| formula | symmetry | functional | result |
|---|---|---|---|
| h-LiMnBO3 | - | r²SCAN+U | rms vibrational amplitude of lithium along a single axis at T = 298 K 0.106 Å; rms vibrational amplitude of manganese along a single axis at T = 298 K 0.090 Å; rms vibrational amplitude of boron along a single axis at T = 298 K 0.079 Å; rms vibrational amplitude of oxygen along a single axis at T = 298 K 0.094 Å |
| Ir2HfAl | I4/mmm, No. 139 | r2SCAN meta-GGA | temperature coefficient of resistance (TCR) at 300 K 0.35 % per K; 77 K resistivity 2.3 μΩ-cm; lowest 8 nm nanowire resistivity among the three axes at 300 K 6.6 μΩ-cm; current-weighted MFP at 300 K 16 nm; Drude relaxation time at 300 K 15 fs; electron thermal conductivity k_e at 300 K (WF law) 63 W/mK |